Simulation summary

Q: What does DFT (r2SCAN) give for an O atom (bonded to 2 In and 1 Ga; 3.88 Å from the defect) at an O vacancy holding one H (charge +1; as H on metal; the missing O was bonded to 2 In and 1 Ga; nearest metals Ga at 1.9 Å, In at 2.4 Å, In at 2.9 Å, Zn at 3.3 Å and Zn at 4.0 Å) in low-density a-InGaZnO$_{4}$ (ρ = 4.75 g/cm³) (remark: not checked against measurements; a learned potential made the glass; without the cell's charged background, about 0.2 eV higher per unit of positive charge; with the core hole its sign may differ)?
A: The initial-state O 1s binding-energy shift (relative to its element's mean in the defect-free film) is 0.14 eV and the initial-state O 1s binding-energy shift (relative to the same atom without the defect) is 0.12 eV.